Calculated properties

With transition-state theory on ωB97M-V//r2SCAN+rVV10, we obtain for the reaction N-H* + Si(nPr)Cl3 → N-Si(nPr)Cl2* + HCl (Si(nPr)Cl3 = trichloro(propyl)silane) on amorphous Si3N4 with surface densities of 4.3 NH2 and 4.3 NH per nm² (1.16 nm² cell, gas at 10 Pa) (remark: r2SCAN+rVV10 missed its lab check on sticking probabilities; its edge-sharing tetrahedra may be unusually reactive; one patch of a glass that a learned potential made; the slab has a lower form) an Arrhenius activation energy of the reaction from the adsorbed state at 250 °C of 0.52 eV, a log10 of the rate constant from the adsorbed state in s⁻¹ at 250 °C of 5.5, a log10 of the rate constant of the reverse reaction in s⁻¹ at 250 °C of 8.4 and a log10 of the reactive sticking coefficient at 250 °C of -5.8.

Calculations on HBr on am-InGaZnO4 with a surface OH concentration of 6.9×10¹⁴ cm⁻² (coverage 0.86 per nm², reacted: split into Br (on Ga) and H (on O), 1 Br-H bond opened) with rev-vdW-DF2//r2SCAN+rVV10 (remark: not checked against measurements; one small patch, and a learned potential made the glass; the surface is metastable, as it has a lower form; other products may be lower) yield a reactive adsorption energy relative to the gas-phase molecule (negative = exothermic) of -1.90 eV.

With PBEsol on HSE06 geometries, we obtain for C on O's site next to N on O's site in α-Al2O3 (R-3c) (charge +1, spin 1, about C1 symmetry, nucleus: Al with 5 O at 1.84 to 2.00 Å and 1 C at 2.14 Å, 2.14 Å from the atom with the most spin) (remark: the ground state is unsure; the sign means little, as η is near 1) a ²⁷Al nuclear quadrupole coupling constant (NQCC) of 2.72 MHz.

With ωB97M-V//ωB97X-D3(BJ), we obtain for gaseous CoCl a GS spin multiplicity of 3.

Calculations on Ir adatom on free-standing h-BN monolayer containing a four-atom nanopore (one N and its three nearest neighbours) with O in place of its 6 rim atoms (where it lands, in a periodic sheet of 68 atoms) with r2SCAN+rVV10 yield an energy of the highest occupied state referenced to the atom-side vacuum level of -4.50 eV and a LUMO energy relative to the vacuum level on the atom's side of -2.98 eV.

Calculations on CHCHCHCO/Ru(0001) with rev-vdW-DF2 yield a q_Bader(ads) of -0.99 e, a ΔΦ_ads at an area of 1.02 nm² per adsorbate of -0.38 eV and a highest unscaled harmonic adsorbate frequency ω_max of 3060 1/cm.

Calculations on substitutional Bi on the Cu site in cuprite (cuprous oxide) (with the pure elements as reservoirs) with hybrid DFT (HSE06) (remark: not checked against measurements) yield a defect formation enthalpy with the Fermi energy at midgap of 1.86 eV, a defect charge state q (EF at midgap) of 0.00 e, a charge-state +2 formation energy (EF at the VB maximum) of 1.04 eV, a charge-state +1 formation energy (EF at the VB maximum) of 1.17 eV, a charge-state 0 formation energy (EF at the VB maximum) of 1.86 eV and a charge-state -1 formation energy (EF at the VB maximum) of 3.78 eV.

Calculations on V_O defect in amorphous In-Zn oxide, In/Zn = 1/1 (162-atom sample no. 5) with HISS + transition-state theory with r2SCAN prefactors (remark: a learned potential made the glass; not checked against measurements; the highest saddle's energy is only estimated; corrected for the glass's own relaxation) yield a diffusion activation energy of the defect (charge state +2, 100–400 °C) of 1.26 eV and a log₁₀(D₀ / cm² s⁻¹) for charge state +2, 100–400 °C of -2.2.

Calculations on a Ga atom (bonded to 4 O; 2.36 Å from the defect) at an O vacancy (charge +2; the missing O was bonded to 2 Ga and 2 Zn; nearest metals Ga at 1.8 Å, Ga at 2.4 Å, Zn at 2.5 Å, Zn at 2.8 Å and Zn at 2.8 Å) in amorphous gallium zinc oxide with an atomic Ga:Zn ratio of 1:1 with DFT (r2SCAN) (remark: such values missed their lab check; a learned potential made the glass; includes a lasting rearrangement of the glass) yield a ⁷¹Ga C_Q of -13.9 MHz and a quadrupolar asymmetry parameter ηQ of 0.22.

With r2SCAN+rVV10, we obtain for SF6 on clean anatase TiO2(101) (coverage 0.86 per nm², intact) a shortest bond from adsorbate F to surface Ti of 2.52 angstrom and a largest-magnitude change in S-F bond length on adsorption (signed) of 0.037 angstrom.

With RPBE//r2SCAN+rVV10, we obtain for the vacancy left by removing a top Al atom (originally bonded to 4 F and 2 O) and 3 F on a-AlOF (in a rebuilt form of the surface, 1.39 nm² cell) (remark: not checked against measurements; one site of one small amorphous model) a change in energy once the other metal atoms can change sites of -0.27 eV.

Calculations on Ca-Hf co-doped wurtzite AlN with 4.17% Ca and 4.17% Hf on the cation sites (stress-free, one quasi-random Al44Ca2Hf2N48 cell, lowest unconstrained path found for polarization reversal in 48 formula units) with r2SCAN+rVV10 yield a transition-state cell volume normalized per cation site of 21.92 Å^3, a (c/a)_TS of 1.597 and a calculated E_gap (at the transition state) of 3.67 eV.

With r2SCAN with a full core hole, we obtain for an O atom (of a hydroxyl; neighbours Zn at 1.94 Å (which has 4 O), Ga at 1.96 Å (5 O), Zn at 2.23 Å (5 O); H at 0.978 Å; 0.98 Å from the defect) at interstitial H (charge +1; as a hydroxyl; nearest metals Ga at 2.3 Å, Zn at 2.4 Å, Ga at 2.5 Å, Zn at 2.7 Å and Ga at 2.9 Å) in amorphous In-Ga-Zn oxide (In:Ga:Zn = 1:2:1) (1 eV broadening, energy scale calibrated to ZnO's measured peak) (remark: not checked against measurements; a learned potential made the glass) a maximum cross-section σ_max of the 1st of 3 O K-edge absorption peaks of 1.39 Mb, an O K-edge XAS peak cross-section (peak 2 of 3) of 1.39 Mb and an O K-edge absorption cross section at the 3rd of 3 peaks of 0.51 Mb.

Calculations on a surface Zn atom (bonded to 3 O, and to Cl of the adsorbate; 1.3 Å below the adsorbate-free surface's top heavy atom) beside reacted AlMe2Cl (split into C2H6Al (on O) and Cl (on Zn)) on hydroxylated wurtzite ZnO(0001) surface with 5.6 OH per nm² in bridge sites (coverage 0.92 per nm²) with r2SCAN ΔSCF on r2SCAN+rVV10 geometries (remark: its lab check passed, but had no case like this; the slab has an unscreened polarization field; other products may be lower) yield a final-state term of ΔEB(Zn 2p3/2) relative to the substrate peak of 0.11 eV.

With rev-vdW-DF2, we obtain for the reaction cyclo[CH2CH2CH2CH2CH2CH]* → cyclo[CH2CH2CH2CH2CHCH]* + H* on Si-terminated TiSi(210) (axes b < c < a) (remark: not checked against measurements) a ΔE_rxn (species adsorbed separately) of 0.29 eV.

With r2SCAN+rVV10, we obtain for the reaction MoO2Cl2 → MoO2Cl* + Cl* at a full inhibitor layer of butylphosphonic acid (bound by BuPO3H2 → PC4H10O3* + ½ H2; 5.9 per nm²), less one molecule per cell, on bare Mo(110) (1.54 nm² cell) (remark: not checked against measurements; the reference layer relaxed to a lower form; the top may be a constrained point on the way into the layer) an apparent barrier (transition state vs. separated reactants) of 0.23 eV.